Relaxed structures from a DFT study of O on C's site at the Si core of the Frank partial of vacancy type in SiC (P63mc)

They can include metastable forms and reference structures, such as a clean host or a free molecule. Learned potentials proposed many of the starting structures, and made any amorphous part.

The defect in the dipole's cell (C359OSi360), relaxed in r2SCAN:
720
Lattice="15.9459 -19.0004 0.0069 16.0182 19.0004 0.1043 0 0 12.3107" pbc="T T T"
C 14.196 -6.486 0.045
Si 24.797 -8.033 0.066
C 19.482 -6.546 0.062
Si 15.984 -5.927 0.059
Si 21.237 -5.859 0.066
C 16.029 -4.057 0.087
C 21.253 -3.998 0.079
C 10.708 -3.707 0.06
Si 17.796 -3.435 0.088
Si 12.549 -3.335 0.09
C 17.867 -1.562 0.111
Si 16.131 -0.936 0.129
Si 21.351 -0.899 0.101
C 16.109 0.933 0.148
C 21.239 0.922 0.138
Si 19.527 1.538 0.131
C 8.985 2.865 0.114
C 14.288 3.412 0.142
C 19.488 3.425 0.114
Si 10.728 3.745 0.144
Si 16.027 4.047 0.13
Si 21.262 3.962 0.104
C 10.689 5.606 0.108
Si 7.117 5.748 0.064
C 21.275 5.843 0.09
C 16.007 5.932 0.107
Si 12.453 6.374 0.11
Si 17.765 6.557 0.109
C 7.13 7.655 0.063
C 12.476 8.254 0.09
Si 10.658 8.687 0.083
Si 15.985 9.091 0.097
C 10.666 10.566 0.069
C 12.687 -1.508 0.165
Si 10.977 -0.869 0.22
Si 14.38 1.547 0.179
C 11.036 0.92 0.277
Si 9.216 1.023 0.389
Si 6.352 0.23 1.225
C 7.997 -3.32 1.407
Si 4.457 -2.306 1.426
C 4.492 -0.36 1.354
Si 0.787 0.323 1.449
C 16.787 -16.754 1.486
C 18.621 -14.201 1.525
C 13.238 -14.035 1.518
Si 15.033 -13.488 1.524
Si 20.407 -13.518 1.549
C 15.045 -11.568 1.547
C 9.729 -11.098 1.526
Si 13.288 -10.821 1.542
C 7.944 -8.39 1.505
Si 11.516 -8.147 1.542
C 6.164 -5.678 1.479
Si 7.973 -5.225 1.464
C 2.63 -2.906 1.456
C 6.349 2.284 1.48
Si 2.663 2.877 1.478
C 20.405 -11.588 1.574
Si 18.609 -10.995 1.562
C 18.6 -9.096 1.578
C 13.267 -8.927 1.556
C 23.927 -8.746 1.603
Si 16.831 -8.455 1.574
Si 22.119 -8.301 1.593
C 16.845 -6.566 1.595
C 22.119 -6.436 1.604
C 11.519 -6.264 1.555
Si 18.612 -5.933 1.603
Si 13.341 -5.83 1.586
Si 23.865 -5.701 1.605
C 18.645 -4.062 1.623
C 13.396 -3.981 1.625
C 23.844 -3.887 1.608
Si 15.183 -3.417 1.631
Si 20.399 -3.398 1.621
Si 9.817 -3.011 1.603
Si 25.487 -2.952 1.606
C 29.112 -2.933 1.597
C 20.485 -1.542 1.639
Si 24.219 -1.067 1.6
Si 18.731 -0.934 1.65
C 30.902 -0.307 1.578
C 25.29 0.467 1.566
Si 27.187 0.527 1.585
C 27.375 2.524 1.604
Si 29.188 3.025 1.604
Si 8.034 3.308 1.628
C 22.096 3.352 1.643
Si 23.887 3.781 1.611
C 8.031 5.219 1.615
C 23.934 5.643 1.615
C 18.639 5.931 1.637
Si 25.758 5.996 1.621
Si 9.775 6.099 1.64
Si 15.119 6.534 1.648
Si 20.424 6.492 1.631
C 9.803 7.983 1.624
Si 7.982 8.378 1.604
C 15.124 8.424 1.626
C 20.415 8.385 1.617
Si 23.997 8.717 1.618
Si 13.325 8.949 1.629
Si 18.666 9.078 1.63
C 13.319 10.844 1.612
C 18.64 10.971 1.606
Si 11.505 11.31 1.608
Si 22.209 11.413 1.606
Si 16.857 11.64 1.612
C 11.496 13.221 1.6
C 16.842 13.554 1.594
Si 13.211 14.1 1.599
Si 18.637 14.175 1.585
Si 14.969 16.759 1.58
C 15.272 -1.551 1.668
Si 13.547 -0.916 1.701
C 13.557 0.928 1.729
C 18.672 0.931 1.669
Si 22.195 1.479 1.687
Si 16.948 1.557 1.682
C 11.674 3.322 1.693
C 16.889 3.441 1.665
Si 13.404 3.987 1.68
Si 18.643 4.044 1.655
C 13.369 5.842 1.65
C 9.946 -1.179 1.789
Si 11.82 1.506 1.79
C 8.76 -0.07 2.038
C 7.28 -0.563 2.608
Si 7.181 -2.511 2.901
Si 3.564 0.305 2.929
C 14.047 -16.692 3.034
Si 15.873 -16.099 3.032
Si 8.851 -7.852 3.045
C 8.832 -5.952 3.021
Si 5.315 -4.947 3.012
C 5.346 -3.006 2.974
C 1.722 -0.328 2.974
C 3.588 2.236 3.008
Si 5.403 2.908 3.029
C 15.918 -14.172 3.058
Si 17.714 -13.556 3.068
Si 12.384 -13.298 3.061
C 17.72 -11.636 3.095
C 12.385 -11.38 3.077
Si 15.944 -10.968 3.09
Si 21.266 -10.883 3.121
Si 10.638 -10.571 3.068
C 15.937 -9.072 3.107
C 21.255 -8.996 3.127
C 10.6 -8.677 3.074
Si 14.18 -8.364 3.101
Si 19.475 -8.432 3.122
Si 24.797 -8.033 3.144
C 14.196 -6.486 3.122
C 19.482 -6.546 3.14
C 24.802 -6.166 3.144
Si 15.984 -5.927 3.136
Si 21.238 -5.859 3.144
Si 10.663 -5.572 3.094
Si 26.516 -5.249 3.145
C 10.707 -3.707 3.138
Si 22.992 -3.305 3.148
C 26.492 -3.327 3.144
Si 28.157 -2.319 3.136
C 23.151 -1.418 3.146
C 28.08 -0.271 3.125
Si 29.96 0.354 3.122
Si 24.454 1.261 3.093
C 24.711 3.102 3.144
Si 26.544 3.318 3.147
C 5.386 4.871 3.08
Si 7.118 5.748 3.141
C 7.132 7.655 3.141
C 10.665 10.566 3.146
C 21.303 10.842 3.145
C 15.974 10.982 3.149
Si 14.169 11.563 3.148
Si 19.545 11.588 3.142
C 14.148 13.496 3.137
C 19.529 13.503 3.126
Si 15.924 14.194 3.131
C 15.906 16.116 3.118
Si 17.727 16.752 3.1
C 16.03 -4.057 3.165
C 21.253 -3.998 3.157
Si 17.796 -3.434 3.165
Si 12.549 -3.335 3.168
C 17.867 -1.562 3.188
C 12.687 -1.509 3.243
Si 16.131 -0.935 3.206
Si 21.351 -0.899 3.178
C 16.11 0.932 3.225
C 21.239 0.922 3.216
Si 19.527 1.541 3.208
C 8.985 2.865 3.192
C 14.287 3.411 3.22
C 19.487 3.422 3.191
Si 10.728 3.745 3.221
Si 21.259 3.964 3.181
Si 16.027 4.05 3.203
C 26.607 5.252 3.159
C 10.688 5.606 3.186
C 21.276 5.842 3.169
C 16.008 5.931 3.184
Si 23.081 6.316 3.157
Si 12.452 6.375 3.186
Si 17.769 6.562 3.175
C 23.075 8.2 3.156
C 12.471 8.255 3.169
C 17.764 8.46 3.161
Si 10.658 8.688 3.162
Si 21.33 8.949 3.155
Si 15.988 9.083 3.163
Si 10.977 -0.87 3.298
Si 14.38 1.547 3.256
C 11.036 0.919 3.355
Si 9.216 1.023 3.466
Si 6.352 0.23 4.302
C 4.492 -0.36 4.432
Si 7.973 -5.225 4.542
C 7.997 -3.32 4.484
C 2.63 -2.906 4.535
Si 4.457 -2.305 4.503
Si 0.787 0.323 4.527
C 16.787 -16.754 4.564
C 18.621 -14.201 4.603
C 13.238 -14.035 4.596
Si 15.033 -13.488 4.602
Si 20.407 -13.518 4.627
C 15.045 -11.568 4.624
C 9.729 -11.098 4.606
Si 18.609 -10.995 4.64
Si 13.288 -10.821 4.62
C 13.267 -8.927 4.633
C 7.944 -8.39 4.585
Si 11.516 -8.147 4.619
C 11.519 -6.264 4.633
C 6.164 -5.678 4.558
C 25.289 0.468 4.643
C 6.349 2.284 4.558
Si 2.663 2.877 4.556
C 20.405 -11.588 4.651
C 18.6 -9.096 4.656
C 23.927 -8.746 4.68
Si 16.831 -8.455 4.652
Si 22.119 -8.301 4.671
C 16.845 -6.566 4.673
C 22.119 -6.436 4.682
Si 18.612 -5.933 4.68
Si 13.341 -5.83 4.663
Si 23.865 -5.701 4.683
C 18.645 -4.062 4.7
C 13.396 -3.981 4.703
C 23.844 -3.887 4.686
Si 15.183 -3.417 4.708
Si 20.399 -3.398 4.699
Si 9.817 -3.011 4.68
Si 25.487 -2.952 4.684
C 29.112 -2.933 4.674
C 15.272 -1.551 4.746
C 20.485 -1.542 4.716
Si 24.218 -1.067 4.678
Si 18.731 -0.934 4.727
C 30.902 -0.307 4.656
Si 27.187 0.527 4.663
C 18.671 0.932 4.747
C 27.375 2.524 4.681
Si 29.188 3.025 4.682
Si 8.034 3.308 4.705
C 16.889 3.441 4.742
C 22.096 3.352 4.72
Si 23.887 3.781 4.689
Si 18.643 4.044 4.727
C 8.031 5.219 4.693
C 23.934 5.643 4.693
C 13.369 5.842 4.728
C 18.639 5.932 4.717
Si 25.758 5.996 4.7
Si 9.775 6.099 4.718
Si 15.119 6.534 4.716
Si 20.424 6.492 4.705
C 9.803 7.983 4.704
Si 7.983 8.378 4.683
C 15.125 8.424 4.706
C 20.415 8.385 4.697
Si 23.997 8.717 4.695
Si 13.325 8.948 4.703
Si 18.667 9.078 4.685
C 13.319 10.844 4.689
C 18.641 10.972 4.685
Si 11.505 11.31 4.684
Si 22.21 11.414 4.68
Si 16.857 11.641 4.68
C 11.496 13.221 4.678
C 16.842 13.554 4.671
Si 13.211 14.1 4.674
Si 18.637 14.176 4.661
Si 14.969 16.759 4.658
Si 13.547 -0.916 4.778
C 13.557 0.928 4.807
Si 22.195 1.479 4.764
Si 16.948 1.557 4.758
C 11.674 3.322 4.77
Si 13.404 3.987 4.754
C 9.946 -1.179 4.867
Si 11.82 1.506 4.867
C 8.76 -0.071 5.115
C 7.28 -0.563 5.685
Si 7.181 -2.511 5.979
Si 3.564 0.305 6.006
C 14.047 -16.692 6.112
Si 15.873 -16.099 6.11
C 15.918 -14.172 6.136
Si 17.714 -13.556 6.146
Si 12.385 -13.298 6.138
Si 10.64 -10.571 6.146
Si 8.853 -7.851 6.122
C 8.833 -5.951 6.099
Si 5.317 -4.947 6.09
C 5.345 -3.007 6.051
C 1.722 -0.328 6.052
C 3.588 2.235 6.085
Si 5.402 2.908 6.106
C 17.72 -11.636 6.172
C 12.386 -11.38 6.155
Si 15.944 -10.968 6.168
Si 21.265 -10.883 6.198
C 15.937 -9.072 6.185
C 21.254 -8.996 6.205
C 10.601 -8.676 6.152
Si 14.18 -8.364 6.178
Si 19.474 -8.432 6.2
Si 24.797 -8.033 6.221
C 14.196 -6.486 6.2
C 19.482 -6.546 6.217
C 24.803 -6.166 6.222
Si 15.984 -5.927 6.214
Si 21.237 -5.859 6.222
Si 10.664 -5.571 6.171
Si 26.517 -5.249 6.223
C 16.029 -4.057 6.242
C 21.252 -3.998 6.234
C 10.708 -3.707 6.216
Si 17.796 -3.435 6.243
Si 12.549 -3.335 6.246
Si 22.991 -3.304 6.225
C 26.492 -3.328 6.222
Si 28.157 -2.32 6.213
C 23.15 -1.417 6.224
C 28.08 -0.272 6.203
Si 29.96 0.354 6.2
Si 24.454 1.261 6.172
C 24.711 3.101 6.221
Si 26.545 3.317 6.224
C 5.386 4.871 6.158
C 26.608 5.252 6.237
Si 7.117 5.748 6.219
C 21.275 5.843 6.248
Si 23.084 6.314 6.235
Si 17.765 6.557 6.242
C 7.13 7.655 6.219
C 23.072 8.199 6.238
C 12.477 8.254 6.249
Si 10.658 8.687 6.241
Si 21.333 8.952 6.222
Si 15.985 9.092 6.229
C 10.666 10.565 6.224
C 21.304 10.841 6.225
C 15.974 10.983 6.225
Si 14.167 11.564 6.221
Si 19.55 11.589 6.209
C 14.148 13.495 6.215
C 19.527 13.499 6.208
Si 15.925 14.194 6.207
C 15.906 16.114 6.196
Si 17.726 16.752 6.177
C 17.867 -1.562 6.266
C 12.687 -1.508 6.321
Si 16.131 -0.936 6.283
Si 21.351 -0.899 6.256
C 16.109 0.933 6.302
C 21.239 0.922 6.294
Si 14.38 1.547 6.333
Si 19.527 1.539 6.285
C 8.985 2.865 6.27
C 14.288 3.412 6.297
C 19.487 3.426 6.269
Si 10.728 3.745 6.298
Si 16.027 4.047 6.276
Si 21.262 3.963 6.259
C 10.689 5.606 6.264
C 16.007 5.932 6.26
Si 12.453 6.374 6.261
C 17.761 8.458 6.256
Si 10.977 -0.869 6.375
C 11.036 0.92 6.433
Si 9.216 1.023 6.544
Si 6.352 0.23 7.38
C 4.492 -0.36 7.509
C 16.786 -16.755 7.642
C 6.166 -5.677 7.636
Si 7.975 -5.224 7.62
C 7.997 -3.32 7.562
C 2.629 -2.907 7.613
Si 4.457 -2.306 7.581
Si 0.787 0.323 7.604
C 6.349 2.284 7.635
Si 2.663 2.877 7.634
C 18.621 -14.201 7.681
C 13.239 -14.035 7.673
Si 15.033 -13.488 7.679
Si 20.406 -13.518 7.704
C 15.045 -11.568 7.702
C 20.404 -11.588 7.729
C 9.731 -11.098 7.683
Si 18.609 -10.995 7.718
Si 13.289 -10.821 7.697
C 18.6 -9.096 7.733
C 13.267 -8.927 7.711
Si 16.831 -8.455 7.73
C 7.946 -8.389 7.662
Si 22.118 -8.301 7.749
Si 11.517 -8.147 7.697
C 11.52 -6.263 7.711
Si 13.342 -5.83 7.741
C 30.902 -0.308 7.734
C 25.29 0.467 7.721
Si 27.187 0.527 7.741
Si 18.716 9.111 7.679
Si 18.639 14.176 7.74
Si 14.969 16.758 7.735
C 23.927 -8.746 7.758
C 16.845 -6.566 7.75
C 22.119 -6.436 7.759
Si 18.612 -5.933 7.758
Si 23.865 -5.701 7.76
C 18.645 -4.062 7.778
C 13.396 -3.98 7.78
C 23.844 -3.887 7.763
Si 15.183 -3.416 7.786
Si 20.399 -3.399 7.777
Si 9.818 -3.011 7.758
Si 25.487 -2.952 7.762
C 29.113 -2.935 7.753
C 15.272 -1.551 7.823
C 20.485 -1.542 7.794
Si 24.219 -1.067 7.756
Si 18.731 -0.935 7.805
C 18.671 0.931 7.825
Si 22.197 1.478 7.841
Si 16.947 1.553 7.835
C 27.376 2.523 7.759
Si 29.188 3.025 7.759
Si 8.034 3.308 7.783
C 11.675 3.323 7.848
C 16.889 3.443 7.82
C 22.098 3.351 7.798
Si 23.889 3.78 7.767
Si 13.403 3.986 7.831
Si 18.645 4.026 7.807
C 8.031 5.219 7.77
C 23.936 5.643 7.771
C 13.372 5.844 7.807
C 18.639 5.95 7.795
Si 25.76 5.996 7.777
Si 9.774 6.099 7.795
Si 15.118 6.526 7.787
Si 20.436 6.486 7.786
C 9.801 7.983 7.781
Si 7.981 8.378 7.76
C 15.147 8.42 7.788
C 20.403 8.382 7.79
Si 24.001 8.718 7.773
Si 13.316 8.949 7.783
C 13.322 10.842 7.767
C 18.635 10.959 7.776
Si 11.503 11.31 7.762
Si 22.214 11.416 7.758
Si 16.852 11.642 7.751
C 11.498 13.219 7.756
C 16.843 13.549 7.75
Si 13.213 14.098 7.751
C 9.946 -1.179 7.945
Si 13.547 -0.915 7.856
C 13.558 0.93 7.885
Si 11.82 1.506 7.945
C 8.76 -0.07 8.193
C 7.28 -0.563 8.763
C 5.345 -3.007 9.129
Si 7.182 -2.511 9.056
C 1.721 -0.328 9.13
Si 3.564 0.305 9.084
C 14.047 -16.692 9.189
Si 15.873 -16.099 9.187
C 15.918 -14.172 9.214
Si 17.714 -13.556 9.223
Si 12.385 -13.298 9.216
C 12.387 -11.38 9.233
Si 15.944 -10.968 9.245
Si 10.641 -10.571 9.224
C 10.601 -8.676 9.23
Si 8.854 -7.85 9.2
C 8.833 -5.951 9.177
Si 10.665 -5.571 9.249
Si 5.319 -4.946 9.167
Si 24.455 1.26 9.25
C 3.588 2.235 9.163
Si 5.402 2.907 9.184
C 5.385 4.87 9.236
C 17.72 -11.636 9.25
Si 21.265 -10.883 9.276
C 15.937 -9.072 9.263
C 21.254 -8.996 9.283
Si 14.18 -8.364 9.256
Si 19.474 -8.432 9.278
Si 24.796 -8.033 9.299
C 14.196 -6.485 9.278
C 19.482 -6.546 9.295
C 24.803 -6.166 9.299
Si 15.984 -5.927 9.292
Si 21.237 -5.859 9.299
Si 26.517 -5.249 9.301
C 16.029 -4.057 9.32
C 21.252 -3.998 9.312
C 10.708 -3.706 9.293
Si 17.796 -3.435 9.321
Si 12.549 -3.335 9.323
Si 22.992 -3.305 9.303
C 26.492 -3.328 9.299
Si 28.157 -2.321 9.291
C 17.867 -1.562 9.344
C 23.151 -1.418 9.302
Si 21.352 -0.9 9.333
C 28.08 -0.272 9.28
Si 29.96 0.353 9.277
C 8.985 2.865 9.347
C 24.712 3.101 9.299
Si 26.545 3.317 9.302
C 19.489 3.422 9.347
Si 21.265 3.959 9.337
C 26.608 5.252 9.314
C 10.689 5.606 9.341
Si 7.117 5.748 9.297
C 21.279 5.842 9.324
C 16.01 5.949 9.339
Si 23.088 6.314 9.312
Si 12.451 6.374 9.341
Si 17.774 6.419 9.333
C 7.13 7.655 9.296
C 23.074 8.2 9.311
C 12.473 8.255 9.324
O 17.767 8.479 9.324
Si 10.654 8.687 9.317
Si 21.341 8.959 9.311
Si 15.887 9.116 9.32
C 10.666 10.565 9.302
C 21.307 10.843 9.3
C 15.991 10.968 9.305
Si 14.157 11.562 9.303
Si 19.557 11.59 9.298
C 14.153 13.49 9.293
C 19.529 13.498 9.281
Si 15.927 14.193 9.287
C 15.906 16.113 9.274
Si 17.727 16.752 9.255
C 12.687 -1.508 9.398
Si 16.131 -0.936 9.361
C 16.11 0.934 9.381
C 21.24 0.921 9.371
Si 14.38 1.546 9.411
Si 19.528 1.535 9.363
C 14.288 3.417 9.375
Si 10.728 3.745 9.376
Si 16.029 4.033 9.359
Si 10.977 -0.869 9.453
C 11.036 0.92 9.51
Si 9.216 1.023 9.622
Si 6.352 0.23 10.458
C 7.997 -3.32 10.64
C 4.492 -0.36 10.587
C 16.786 -16.755 10.719
C 7.946 -8.389 10.739
C 6.166 -5.677 10.713
Si 7.975 -5.224 10.698
C 2.629 -2.907 10.689
Si 4.457 -2.306 10.659
Si 0.787 0.323 10.682
C 6.349 2.284 10.713
Si 2.663 2.877 10.711
C 18.621 -14.201 10.758
C 13.239 -14.035 10.751
Si 15.033 -13.488 10.757
Si 20.406 -13.518 10.782
C 15.045 -11.568 10.78
C 20.404 -11.588 10.807
C 9.731 -11.098 10.76
Si 18.609 -10.995 10.795
Si 13.289 -10.821 10.775
C 18.6 -9.096 10.811
C 13.267 -8.927 10.789
C 23.927 -8.746 10.836
Si 16.831 -8.455 10.807
Si 22.118 -8.301 10.826
Si 11.517 -8.147 10.774
C 16.845 -6.566 10.828
C 22.119 -6.436 10.837
C 11.52 -6.263 10.788
Si 18.612 -5.933 10.836
Si 13.342 -5.83 10.818
Si 23.865 -5.701 10.838
C 23.844 -3.887 10.841
Si 9.818 -3.011 10.836
Si 25.487 -2.952 10.84
C 29.113 -2.935 10.829
Si 24.219 -1.067 10.833
C 30.902 -0.308 10.811
C 25.29 0.467 10.799
Si 27.187 0.527 10.818
C 27.376 2.523 10.837
Si 29.188 3.025 10.837
Si 23.889 3.78 10.844
C 8.031 5.219 10.848
C 23.936 5.643 10.848
Si 7.981 8.378 10.838
C 20.401 8.381 10.834
C 13.322 10.842 10.845
C 18.634 10.956 10.825
Si 11.503 11.31 10.84
Si 22.214 11.416 10.839
C 11.498 13.219 10.833
C 16.843 13.549 10.826
Si 13.213 14.098 10.833
Si 18.639 14.176 10.817
Si 14.969 16.758 10.813
C 18.645 -4.062 10.855
C 13.396 -3.98 10.858
Si 15.183 -3.417 10.864
Si 20.399 -3.399 10.854
C 15.272 -1.551 10.901
C 20.485 -1.543 10.872
Si 13.547 -0.915 10.934
Si 18.731 -0.935 10.883
C 18.672 0.931 10.902
Si 22.197 1.478 10.919
Si 16.947 1.553 10.916
Si 8.034 3.308 10.861
C 11.675 3.323 10.925
C 16.89 3.442 10.899
C 22.098 3.351 10.876
Si 13.403 3.987 10.914
Si 18.646 4.025 10.887
C 13.372 5.844 10.882
C 18.64 5.947 10.87
Si 25.76 5.996 10.855
Si 9.774 6.099 10.873
Si 15.118 6.527 10.888
Si 20.436 6.485 10.861
C 9.801 7.983 10.858
C 15.145 8.42 10.856
Si 24.001 8.718 10.851
Si 13.315 8.949 10.86
Si 18.71 9.106 10.94
Si 16.852 11.641 10.852
C 9.946 -1.179 11.022
C 13.558 0.93 10.962
Si 11.82 1.506 11.023
C 8.76 -0.071 11.271
C 7.28 -0.563 11.841
Si 7.181 -2.512 12.134
Si 5.317 -4.948 12.244
C 5.345 -3.008 12.207
C 1.722 -0.328 12.207
Si 3.564 0.305 12.162
C 3.588 2.235 12.241
C 14.047 -16.692 12.267
Si 15.873 -16.099 12.265
C 15.918 -14.172 12.291
Si 17.714 -13.556 12.301
Si 12.385 -13.298 12.294
C 17.72 -11.636 12.328
C 12.386 -11.38 12.31
Si 15.944 -10.968 12.323
Si 10.64 -10.571 12.301
C 15.937 -9.072 12.34
C 10.601 -8.676 12.307
Si 14.18 -8.364 12.334
Si 8.853 -7.851 12.278
C 8.833 -5.951 12.254
Si 10.664 -5.571 12.327
Si 24.455 1.26 12.327
Si 5.402 2.908 12.262
C 5.386 4.87 12.313
Si 17.726 16.752 12.333
Si 21.265 -10.883 12.354
C 21.254 -8.996 12.36
Si 19.474 -8.432 12.355
C 24.803 -6.166 12.377
Si 26.517 -5.249 12.379
Si 22.991 -3.304 12.381
C 26.492 -3.328 12.377
Si 28.157 -2.32 12.369
C 23.151 -1.418 12.379
C 28.08 -0.272 12.358
Si 29.96 0.354 12.355
C 24.711 3.101 12.377
Si 26.545 3.318 12.38
C 26.608 5.252 12.392
Si 23.084 6.314 12.389
C 23.071 8.199 12.384
C 17.761 8.457 12.376
Si 21.331 8.952 12.397
C 21.303 10.841 12.375
C 15.974 10.982 12.384
Si 14.167 11.564 12.385
Si 19.549 11.587 12.386
C 14.148 13.495 12.371
C 19.527 13.498 12.354
Si 15.925 14.194 12.367
C 15.906 16.114 12.351
